First-principles data

compound & space group & theory & energy of formation [eV/atom] \\
\hline
tetragonal Mo$_3$Rh$_2$Ti$_6$W & I4mm, tetragonal & DFT-r2SCAN & -0.35 \\